Simulation summary

Q: What does DFT-r2SCAN give for Hf3Al2B4 (R32) (+1.6% uniaxial strain along [1-100], other dimensions held)?
A: The lowest optical phonon at the zone centre (negative if imaginary) is 111.5 cm⁻¹.

Task: estimate the optB88-vdW result for eta-AuSn4 (Ccce, orthorhombic) (+1.6% uniaxial deformation along [100]).
Answer: calculated band gap 0.00 eV

Task: estimate the DFT-HSE06 result for Pt5IrGe2Si (Amm2, orthorhombic).
Answer: volume 15.1 Å³/atom

Task: estimate the r2SCAN+rVV10 result for NbRhCu4 (F-43m, cubic) (pressurized to 6 GPa).
Answer: volume 12.2 Å³/atom

Q: What does DFT-r2SCAN give for MgCuF4 (P21/c, monoclinic)?
A: The net magnetic moment is 0.17 μB/atom.

Q: What does DFT-HSE06 give for AlZr2Sn (I4/mmm, tetragonal)?
A: The bulk modulus is 109 GPa.

Task: estimate the MS2 result for IrRhCdGa (F-43m, cubic).
Answer: density of states within about 0.2 eV of the Fermi level 0.290 states/eV per atom and mean Fermi velocity 7.952 10⁵ m/s

Task: estimate the rVV10 result for As4S7 (P-1, triclinic).
Answer: lowest optical phonon at the zone centre (negative if imaginary) -88.32 cm⁻¹

Task: estimate the DFT (LDA) result for MgY2Ag (Fm-3m, cubic).
Answer: lowest optical phonon at the zone centre (negative if imaginary) 74.39 cm⁻¹

Task: estimate the DFT-r2SCAN result for BaIn2PbCl6 (R3, rhombohedral) (same cell size and shape as SrIn2PbCl6) (remark: without LO-TO splitting).
Answer: highest zone-center phonon frequency 235 cm-1

Q: What does r2SCAN+D3(BJ) give for V2TiReS8 (Pmm2)?
A: The density is 4.660 g/cm³, the mean distance to the nearest neighbour is 2.357 Å, the lattice constant a is 3.173 Å, the lattice constant b is 12.05 Å, the lattice constant c is 5.522 Å and the mean distance from the Re site to its 6 nearest neighbours is 2.378 Å.

Q: What does DFT-HSE06 give for CrNb2CN2 (Immm, orthorhombic) (biaxial ε∥ = +3%, (010) plane)?
A: The net magnetic moment is 0.00 μB/atom.